Simulation summary

## Rb2TeBr2Cl2I2 [C2/m]
AM05 results
remark: doubtful: it includes the strain energy of another functional's geometry
excess enthalpy over a mechanical mixture of I4/m Rb2TeBr4I2 and I4/m Rb2TeCl4I2: 0.749 meV per atom